Hg4S2SeTe (Cm) by Stillinger-Weber (force field) → lowest zone-centre optic mode frequency (negative when imaginary) 45.86 cm⁻¹
TiW3Al2C2 (P3m1) by PET-OMat-S (machine-learned potential) → lowest zone-centre optic mode frequency (negative when imaginary) 58.15 cm⁻¹